DFT-HSE06 gives CoAl₂TeO₈ (space group Cmmm, orthorhombic) a lattice constant a of 6.107 Å, a lattice constant b of 6.358 Å, a lattice constant c of 5.774 Å, a density of 5.458 g/cm³ and a mean distance to the nearest neighbour of 1.867 Å.
BEEF-vdW gives Ag₃TiF₇ (space group R3m, rhombohedral) (remark: doubtful: it includes the strain energy of another functional's geometry) an energy of formation of -2.16 eV per atom.
DFT (LDA) gives NbWMoTe₆ (space group P3m1, trigonal) an energy of formation of -0.24 eV per atom.
SCAN predicts that Ni3Ag (space group Pm-3m) has a net moment of 0.48 μB per atom.
DFT-r2SCAN predicts that Li₂GaMnSe₄ (space group P2/m, monoclinic) (spins alternating (100) planes) has a density of states within about 0.4 eV of the Fermi level of 0.258 states/eV per atom and a largest spin moment on one atom of 3.878 μB.
r2SCAN+D4 gives C₈H₄N₂ (space group P2₁/c, monoclinic) a calculated band gap of 3.60 eV.
rev-vdW-DF2 predicts that As₆S₂Te₇ (space group C2/m, monoclinic) (on the lattice of Sb6S2Te7) (remark: doubtful: the gap is so narrow that the bands may be crossed or inverted) has a calculated smallest direct gap of 0.116 eV.
DFT-PBEsol gives Hf₃InN₂ (space group P6₃/mmc, hexagonal) (at 16 GPa) a density of states within about 0.4 eV of the Fermi level of 0.411 states/eV per atom.